* Cu2CdGeTe3S [Cm, monoclinic]: hybrid DFT (HSE06) calculated min. direct gap 0.83 eV, calculated band-gap energy (incl. SOC) 0.63 eV